| crystal | space group | system | theory | remark | result |
|---|---|---|---|---|---|
| LuPdIn | P-62m | -2% biaxial strain in the (0001) plane | r2SCAN | doubtful | energy relative to the unstrained cell 8.203 meV/atom |
| Ti2Sn2MoSe10 | - | sheet | PBE | - | work function 5.48 eV |